In-Ga-Zn oxide (amorphous, 3:1:2 metal atomic ratio), In atom (neighbours O at 2.12, 2.23, 2.25, 2.25 and 2.32 Å; H at 1.78 Å; nearest metal Zn at 3.06 Å; 1.78 Å from the defect) at interstitial H (charge -1; as H on metal; nearest metals In at 1.8 Å, In at 2.0 Å, In at 2.8 Å, In at 3.0 Å and In at 3.4 Å) by LAK ΔSCF on r2SCAN geometries (remark: not checked against measurements; a learned potential made the glass; usually not the lowest form at this charge; includes a lasting rearrangement of the glass; without the cell's charged background, about 0.2 eV higher per unit of positive charge) -> In 3d XPS binding energy shift vs. the mean over In atoms in the defect-free film -0.17 eV
low-density amorphous InGaZnO4 (5.53 g/cm³), In atom (with a share of the trapped electrons; neighbours O at 2.07, 2.15, 2.25 and 2.50 Å; nearest metal In at 2.86 Å; 2.55 Å from the defect) at interstitial H (charge -1; as a hydroxyl; nearest metals Zn at 2.5 Å, Zn at 2.5 Å, In at 2.6 Å, Ga at 2.7 Å and Ga at 2.9 Å) by HSE06 ΔSCF on r2SCAN geometries (remark: not checked against measurements; a learned potential made the glass; metals trap two of the electrons, and in HSE06 such forms are almost never as stable as charge +1; without the cell's charged background, about 0.2 eV higher per unit of positive charge) -> In 3d XPS binding energy shift vs. the mean over In atoms in the defect-free film 0.00 eV
In-Ga-Zn oxide (amorphous, 2:3:1 metal atomic ratio), In atom (neighbours O at 2.10, 2.11, 2.17, 2.18, 2.22 and 2.49 Å; nearest metal Ga at 2.99 Å), melt-quench model no. 1, without defects by r2SCAN ΔSCF (remark: not checked against measurements; a learned potential made the glass) -> In 3d XPS binding energy shift vs. the mean over In atoms in the defect-free film 0.14 eV
amorphous In-Ga-Zn oxide (In:Ga:Zn = 10:1:1), In atom (with a share of the trapped electrons; neighbours O at 2.10, 2.19, 2.29 and 2.38 Å; nearest metal Ga at 3.05 Å; 4.1 Å from the defect) at interstitial H (charge -1; as a hydroxyl; nearest metals Zn at 2.3 Å, Ga at 2.4 Å, In at 2.6 Å, In at 2.6 Å and In at 2.9 Å) by HSE06 ΔSCF on r2SCAN geometries (remark: not checked against measurements; a learned potential made the glass; it may ionize in a larger cell; metals trap two of the electrons, and in HSE06 such forms are almost never as stable as charge +1; includes a lasting rearrangement of the glass; without the cell's charged background, about 0.2 eV higher per unit of positive charge) -> In 3d XPS binding energy shift vs. the mean over In atoms in the defect-free film -0.51 eV
bixbyite In2O3 in Ia-3, Sn on In's site, charge +1, on the In site with 6 O at 2.18 Å, atom: In with 6 O at 2.12 to 2.27 Å, 3.4 Å from the defect by PBEsol ΔSCF on r2SCAN geometries (remark: such values missed their lab check, which had only other elements) -> In 3d core-level shift relative to the same site in the perfect crystal 0.41 eV, ΔEB(In 3d) relative to the perfect-crystal In site average 0.43 eV
In-Ga-Zn oxide (amorphous, 2:1:1 metal atomic ratio), nearest metal to an H on metal at an O vacancy holding one H (charge +1) by r2SCAN ΔSCF (remark: not checked against measurements; a learned potential made the glass; without the cell's charged background, about 0.2 eV higher per unit of positive charge; some sites include a lasting rearrangement of the glass) -> average In 3d chemical shift at 7 indium sites from the mean indium binding energy in the defect-free film 0.17 eV, lowest In 3d chemical shift from the mean indium binding energy in the defect-free film (7 sites where the atom is indium) -0.11 eV, In 3d core-level binding energy shift relative to the In average in the defect-free film (maximum over 7 sites where the atom is In) 0.35 eV, average Zn 2p chemical shift at 6 zinc sites from the mean zinc binding energy in the defect-free film 0.42 eV, lowest Zn 2p chemical shift from the mean zinc binding energy in the defect-free film (6 sites where the atom is zinc) 0.18 eV, Zn 2p core-level binding energy shift relative to the Zn average in the defect-free film (maximum over 6 sites where the atom is Zn) 0.83 eV
In-Ga-Zn oxide (amorphous, 5:1:3 metal atomic ratio), In atom (with a share of the trapped electrons; neighbours O at 2.10, 2.23 and 2.26 Å; nearest metal Zn at 2.55 Å; 2.17 Å from the defect) at an O vacancy holding one H (charge -1; as H on metal; the missing O was bonded to 2 In, 1 Ga and 1 Zn; nearest metals Ga at 2.0 Å, In at 2.2 Å, In at 2.2 Å, Zn at 2.3 Å and In at 3.4 Å) by HSE06 ΔSCF on r2SCAN geometries (remark: not checked against measurements; a learned potential made the glass; it may ionize in a larger cell; metals trap two of the electrons, and in HSE06 such forms are almost never as stable as charge +1; without the cell's charged background, about 0.2 eV higher per unit of positive charge) -> In 3d XPS binding energy shift vs. the mean over In atoms in the defect-free film -0.54 eV
indium gallium oxide (amorphous, 1 In per 1 Ga), In atom (neighbours O at 2.09, 2.14, 2.14, 2.18 and 2.24 Å; nearest metal In at 3.05 Å; 2.13 Å from the defect) at an O vacancy (charge +2; the missing O was bonded to 2 In and 1 Ga; nearest metals In at 2.1 Å, Ga at 2.5 Å, In at 2.6 Å, In at 3.2 Å and In at 3.3 Å) by LAK ΔSCF on r2SCAN geometries (remark: not checked against measurements; a learned potential made the glass; includes a lasting rearrangement of the glass; without the cell's charged background, about 0.2 eV higher per unit of positive charge) -> In 3d XPS binding energy shift vs. the mean over In atoms in the defect-free film 0.48 eV
In-Ga-Zn oxide (amorphous, 5:1:6 metal atomic ratio), In atom (with a share of the trapped electrons; neighbours O at 2.10, 2.29 and 2.31 Å; nearest metal In at 3.26 Å; 1.68 Å from the defect) at an O vacancy holding one H (charge -1; as H on metal; the missing O was bonded to 1 In, 1 Ga and 1 Zn; nearest metals In at 1.7 Å, In at 2.0 Å, In at 2.3 Å, Zn at 2.3 Å and Zn at 3.7 Å) by HSE06 ΔSCF on r2SCAN geometries (remark: not checked against measurements; a learned potential made the glass; the structure isn't a minimum in HSE06; metals trap two of the electrons, and in HSE06 such forms are almost never as stable as charge +1; without the cell's charged background, about 0.2 eV higher per unit of positive charge) -> In 3d XPS binding energy shift vs. the mean over In atoms in the defect-free film -0.33 eV
indium zinc oxide (amorphous, 2 In per 1 Zn), In atom (with a share of the trapped electrons; neighbours O at 2.10, 2.17, 2.20, 2.22 and 2.28 Å; nearest metal In at 2.94 Å; 3.91 Å from the defect) at interstitial H (charge -1; as a hydroxyl; nearest metals In at 2.6 Å, Zn at 2.7 Å, In at 2.7 Å, In at 2.7 Å and Zn at 2.8 Å) by r2SCAN ΔSCF (remark: not checked against measurements; a learned potential made the glass; it may ionize in a larger cell; metals trap two of the electrons, and in HSE06 such forms are almost never as stable as charge +1; without the cell's charged background, about 0.2 eV higher per unit of positive charge) -> In 3d XPS binding energy shift vs. the mean over In atoms in the defect-free film -0.53 eV
amorphous In-Ga-Zn oxide (In:Ga:Zn = 3:1:1), In atom (neighbours O at 2.13, 2.14, 2.18, 2.22 and 2.29 Å; H at 1.91 Å; nearest metal Zn at 3.09 Å; 1.91 Å from the defect) at an O vacancy holding one H (charge +1; as H on metal; the missing O was bonded to 3 In; nearest metals In at 2.0 Å, In at 2.1 Å, In at 2.2 Å, In at 3.2 Å and Ga at 3.6 Å) by r2SCAN ΔSCF (remark: not checked against measurements; a learned potential made the glass; without the cell's charged background, about 0.2 eV higher per unit of positive charge) -> In 3d XPS binding energy shift vs. the mean over In atoms in the defect-free film 0.07 eV
a-SiO2/a-InGaZnO4 stack, In atom (bonded to 5 O at 1.99 to 2.34 Å; 2.9 Å from the defect's centre; 0.5 Å into the amorphous SiO2 from the interface) at an O vacancy with added Cl (charge +1; 0.6 Å into the amorphous InGaZnO4 from the interface) in a stack by PBEsol ΔSCF on HSE06 geometries (remark: atoms' shifts narrowly missed their lab check; one small model of the interface; includes a wider rearrangement of the stack; includes this model's interface dipole) -> In 3d core-level shift with respect to the mean binding energy in the interior of a-InGaZnO4 without the defect 0.43 eV, initial-state component of the In 3d binding-energy shift, referenced to the average peak position inside the pristine a-InGaZnO4 0.19 eV, total minus initial-state In 3d BE shift, both measured from the mean line inside the amorphous InGaZnO4 with the defect absent 0.24 eV
In-Ga-Zn oxide (amorphous, 4:2:3 metal atomic ratio), metal with a share of the trapped electrons at an O vacancy (charge 0) by r2SCAN ΔSCF (remark: not checked against measurements; a learned potential made the glass; some sites may ionize in a larger cell; some sites include a lasting rearrangement of the glass) -> average In 3d binding energy shift of the 7 In atoms coordinated by 5 O, with respect to the In average in the defect-free film -0.38 eV
In-Ga-Zn oxide (amorphous, 4:1:1 metal atomic ratio), In atom (neighbours O at 2.05, 2.07, 2.17, 2.23 and 2.29 Å; nearest metal Zn at 3.08 Å; 2.73 Å from the defect) at interstitial H (charge +1; as a hydroxyl; nearest metals Zn at 2.4 Å, In at 2.5 Å, In at 2.6 Å, In at 2.7 Å and In at 2.7 Å) by r2SCAN ΔSCF (remark: not checked against measurements; a learned potential made the glass; without the cell's charged background, about 0.2 eV higher per unit of positive charge) -> In 3d XPS binding energy shift vs. the mean over In atoms in the defect-free film 0.00 eV
indium gallium oxide (amorphous, 3 In per 1 Ga), In atom (with a share of the trapped electrons; neighbours O at 2.11, 2.12 and 2.13 Å; nearest metal Ga at 2.59 Å; 3.33 Å from the defect) at interstitial H (charge -1; as a hydroxyl; nearest metals Ga at 2.5 Å, In at 2.6 Å, In at 2.9 Å, Ga at 3.0 Å and In at 3.1 Å) by HSE06 ΔSCF on r2SCAN geometries (remark: not checked against measurements; a learned potential made the glass; metals trap two of the electrons, and in HSE06 such forms are almost never as stable as charge +1; without the cell's charged background, about 0.2 eV higher per unit of positive charge) -> In 3d XPS binding energy shift vs. the mean over In atoms in the defect-free film -0.34 eV
In-Ga-Zn oxide (amorphous, 2:1:2 metal atomic ratio), In atom (with a share of the trapped electrons; neighbours O at 2.02, 2.08, 2.13 and 2.44 Å; nearest metal Zn at 2.72 Å; 2.02 Å from the defect) at an O vacancy (charge 0; the missing O was bonded to 1 In and 3 Zn; nearest metals Zn at 1.5 Å, Zn at 1.6 Å, In at 2.0 Å, Zn at 3.1 Å and Ga at 3.6 Å) by r2SCAN ΔSCF (remark: not checked against measurements; a learned potential made the glass) -> In 3d XPS binding energy shift vs. the mean over In atoms in the defect-free film -0.17 eV
indium zinc oxide (amorphous, 1 In per 1 Zn), nearest metal to an H on metal at interstitial H (charge -1) by HSE06 ΔSCF on r2SCAN geometries (remark: not checked against measurements; a learned potential made the glass; without the cell's charged background, about 0.2 eV higher per unit of positive charge; some sites include a lasting rearrangement of the glass; most sites probably have a lower form) -> average In 3d chemical shift at 6 indium sites from the mean indium binding energy in the defect-free film -0.13 eV, lowest In 3d chemical shift from the mean indium binding energy in the defect-free film (6 sites where the atom is indium) -0.49 eV, In 3d core-level binding energy shift relative to the In average in the defect-free film (maximum over 6 sites where the atom is In) 0.44 eV
zincblende InP, Ga on the P site, charge -2, atom: In with 1 Ga at 2.50 Å and 3 P at 2.60 Å, 2.5 Å from the defect by HSE06 ΔSCF on r2SCAN geometries (remark: such values missed their lab check, which had only other elements; one k-point can split like atoms by about 0.3 eV) -> ΔEB(In 3d) relative to the perfect crystal -1.20 eV
In-Ga-Zn oxide (amorphous, 2:2:1 metal atomic ratio), In atom (neighbours O at 2.07, 2.08, 2.19, 2.29, 2.31 and 2.34 Å; nearest metal Ga at 3.20 Å), melt-quench model no. 1, without defects by r2SCAN ΔSCF (remark: not checked against measurements; a learned potential made the glass) -> In 3d XPS binding energy shift vs. the mean over In atoms in the defect-free film 0.15 eV
In-Ga-Zn oxide (amorphous, 1:1:4 metal atomic ratio), In atom (with a share of the trapped electrons; neighbours O at 2.08, 2.15, 2.24, 2.41 and 2.48 Å; nearest metal Ga at 2.58 Å; 1.77 Å from the defect) at an O vacancy holding one H (charge -1; as H on metal; the missing O was bonded to 1 In and 3 Zn; nearest metals Ga at 1.5 Å, In at 1.8 Å, Zn at 2.5 Å, Zn at 2.6 Å and Zn at 3.3 Å) by r2SCAN ΔSCF (remark: not checked against measurements; a learned potential made the glass; metals trap two of the electrons, and in HSE06 such forms are almost never as stable as charge +1; without the cell's charged background, about 0.2 eV higher per unit of positive charge) -> In 3d XPS binding energy shift vs. the mean over In atoms in the defect-free film -0.53 eV
coherent epitaxial film of In0.5Al0.5As on the (001) surface of In0.5Ga0.5As, In atom (bonded to 4 As at 2.62 Å; 0.7 Å into the In0.5Al0.5As from the interface) in a stack by HSE06 ΔSCF (remark: atoms' shifts narrowly missed their lab check; one small model of the interface; the alloy is an ordered stand-in; includes this model's interface dipole) -> EB − ⟨EB⟩ for In 3d (average taken inside the In0.5Ga0.5As) 0.05 eV
In-Ga-Zn oxide (amorphous, 2:1:3 metal atomic ratio), In atom (with a share of the trapped electrons; neighbours O at 2.08, 2.21, 2.26, 2.28 and 2.37 Å; nearest metal Ga at 2.80 Å; 1.86 Å from the defect) at an O vacancy (charge 0; the missing O was bonded to 1 In, 1 Ga and 2 Zn; nearest metals Ga at 1.7 Å, In at 1.9 Å, Zn at 2.0 Å, Zn at 2.6 Å and Ga at 2.8 Å) by LAK ΔSCF on r2SCAN geometries (remark: not checked against measurements; a learned potential made the glass; it may ionize in a larger cell) -> In 3d XPS binding energy shift vs. the mean over In atoms in the defect-free film -0.70 eV
a-HfO2/a-InGaZnO4 stack, In atom (bonded to 5 O at 2.06 to 2.28 Å; 4.1 Å from the defect's centre; 2.5 Å into the amorphous InGaZnO4 from the interface) at an O vacancy with added H (charge +3; 0.2 Å into the amorphous InGaZnO4 from the interface) in a stack by r2SCAN ΔSCF on HSE06 geometries (remark: atoms' shifts narrowly missed their lab check; one small model of the interface; includes a wider rearrangement of the stack; atoms move off their sites; the passivant doesn't stay bonded at the defect) -> change in the same atom's In 3d binding energy on introducing the defect 0.19 eV
In-Ga-Zn oxide (amorphous, 1:4:1 metal atomic ratio), In atom (with a share of the trapped electrons; neighbours O at 2.08, 2.16, 2.35 and 2.42 Å; nearest metal Ga at 2.67 Å; 1.68 Å from the defect) at an O vacancy (charge 0; the missing O was bonded to 1 In and 1 Ga; nearest metals Ga at 1.6 Å, In at 1.7 Å, Ga at 2.8 Å, Zn at 3.0 Å and Ga at 3.7 Å) by LAK ΔSCF on r2SCAN geometries (remark: not checked against measurements; a learned potential made the glass) -> In 3d XPS binding energy shift vs. the mean over In atoms in the defect-free film -0.26 eV